First-principles data

harmonic transition-state theory on r2SCAN+rVV10//rev-vdW-DF2 run on the reaction NH3* + Cl* → NH2* + HCl* on N-terminated ε-TaN(10-11) (remark: the same calculation in rev-vdW-DF2 missed its lab check on barriers; freeing the products takes more than this barrier; only an estimate, as no saddle converged; a reactant or product has no intact minimum) finished: log10(k_f/s⁻¹) at 200 °C, per site at unit coverages = -7.3, log10(k_f/s⁻¹) at 300 °C, per site at unit coverages = -3.6, log10(k_f/s⁻¹) at 400 °C, per site at unit coverages = -1.0